{"compound": "Rb2CoF6", "space_group": "Fm-3m", "method": "r2SCAN+U", "remark": "without LO-TO splitting", "top zone-centre optical mode [cm⁻¹]": 641}
{"compound": "tetragonal AgHg2BSe4", "space_group": "I-4", "method": "r2SCAN+rVV10", "remark": "without LO-TO splitting", "top zone-centre optical mode [cm⁻¹]": 542}
{"compound": "beta-lead(II) oxide", "method": "r2SCAN+rVV10", "remark": "without LO-TO splitting", "top zone-centre optical mode [cm⁻¹]": 443}
{"compound": "orthorhombic Ge2ON2", "space_group": "Imm2", "method": "r2SCAN", "remark": "without LO-TO splitting", "top zone-centre optical mode [cm⁻¹]": 907}
{"compound": "cubic ordered Mg0.25Hg0.75Te", "space_group": "P-43m", "method": "r2SCAN+rVV10", "remark": "without LO-TO splitting", "top zone-centre optical mode [cm⁻¹]": 249}
{"compound": "triclinic CaCuF6", "space_group": "P-1", "method": "r2SCAN", "remark": "without LO-TO splitting", "top zone-centre optical mode [cm⁻¹]": 674}
{"compound": "tetragonal NiCoMnF6", "space_group": "P42nm", "method": "r2SCAN+U", "remark": "without LO-TO splitting", "top zone-centre optical mode [cm⁻¹]": 510}
{"compound": "orthorhombic AgInF4", "space_group": "Cmmm", "method": "r2SCAN", "remark": "has imaginary modes; without LO-TO splitting", "top zone-centre optical mode [cm⁻¹]": 504}
{"compound": "orthorhombic ordered Hg0.5Zn0.5Se", "space_group": "Pna21", "method": "r2SCAN+rVV10", "remark": "without LO-TO splitting", "top zone-centre optical mode [cm⁻¹]": 221}
{"compound": "orthorhombic perovskite CaVO3", "method": "PBEsol+U", "remark": "without LO-TO splitting", "top zone-centre optical mode [cm⁻¹]": 762}
{"compound": "rhombohedral ZnIn4P4S", "space_group": "R3m", "method": "r2SCAN+rVV10", "remark": "without LO-TO splitting", "top zone-centre optical mode [cm⁻¹]": 363}
{"compound": "orthorhombic Ga2Te3 (gallium(III) telluride)", "space_group": "Imm2", "method": "r2SCAN+rVV10", "remark": "without LO-TO splitting", "top zone-centre optical mode [cm⁻¹]": 230}